PET-OMat-S (machine-learned potential) run on HfY4N5 [No. 87] finished: volume = 13.9 Å³/atom
PBEsol run on Zr5HfSi3 [No. 38] finished: polycrystalline longitudinal sound velocity = 5.850 km s⁻¹, shear sound speed (polycrystalline) = 3.312 km s⁻¹, Debye temperature Θ_D from the average sound velocity = 410.1 K
LDA run on MgCa4Te5(11-20) surface [No. 166], 8.8 Å slab finished: ionization potential = 4.73 eV
PBEsol run on AuK3Se2 [No. 167], neutral missing Au atom, calculated in a cell of 24 atoms (remark: doubtful: two programs disagree under PBEsol) finished: maximum local spin moment = 0.374 μ_B
HSE06 run on ordered Mg0.5Hg0.5Se(100) surface [No. 33], 7.4 Å slab finished: theoretical band gap = 2.35 eV
r2SCAN run on Au6RhZr2(010) surface [No. 12], 3.8 Å slab finished: electronic density of states near the Fermi level (within about 0.2 eV) = 0.383 states/eV per atom
HSE06 run on HgNiF6 [No. 148], neutral interstitial Li atom, calculated in a cell of 32 atoms finished: theoretical largest energy gap near the Fermi level = 1.891 eV, theoretical ε(lowest unoccupied) − ε(highest occupied) = 0.125 eV, net spin magnetization integrated over the cell = 1 μ_B, maximum local spin moment = 0.421 μ_B
r2SCAN+rVV10 run on Heusler AlCo2Zr finished: electronic density of states near the Fermi level (within about 0.4 eV) = 0.416 states/eV per atom, DOS spin polarization near E_F = 62.93 %, maximum local spin moment = 0.791 μ_B
HSE06 run on NbLaMg2N4 [No. 31], Se-for-N substitution (site 3 of 3), 1/16 substitution finished: unit-cell parameter a = 7.350 Å, cell parameter along the b axis = 6.075 Å, unit-cell parameter c = 5.577 Å, average distance from the dopant site to its 3 nearest neighbors = 2.498 Å, per-atom volume change ΔV/V_0 = 4.182 %
LDA run on MoTiSe2Te2 [No. 156], Bi-for-Se substitution (next to 3 Ti), 1/8 substitution finished: energy of substitution = 2.25 eV
r2SCAN run on Rh2FeHf3 [No. 123] finished: electronic density of states near the Fermi level (within about 0.4 eV) = 0.651 states/eV per atom, DOS spin polarization near E_F = 14.38 %, maximum local spin moment = 1.676 μ_B
r2SCAN run on AlFe3Nb2 [No. 194] finished: C13 = 90.71 GPa, C33 = 330.4 GPa, C44 = 76.97 GPa, maximum local spin moment = 2.129 μ_B, VRH Poisson's ratio = 0.256, polycrystalline longitudinal sound velocity = 6.448 km s⁻¹
HSE06 run on Y4AuCu2Zn [R-3m], Li substituting for Au, 1 in 4 (remark: doubtful: it includes the strain energy of another functional's geometry) finished: energy of substitution = 1.99 eV
PBEsol run on Be2BaN2 [No. 140], neutral native N interstitial, calculated in a cell of 30 atoms finished: theoretical ε(lowest unoccupied) − ε(highest occupied) = 0.043 eV
PET-MAD-S 1.6 (machine-learned potential) run on Mg3Ir2CuIn3 [P-62m] finished: volume = 17.9 Å³/atom
r2SCAN+rVV10 run on HfZnN2 [No. 122], neutral Hf-on-Zn antisite, calculated in a cell of 32 atoms (remark: doubtful: the moment doesn't fit the electron count, so bands are partly filled on this k-mesh) finished: theoretical largest energy gap near the Fermi level = 2.136 eV, theoretical ε(lowest unoccupied) − ε(highest occupied) = 0.000 eV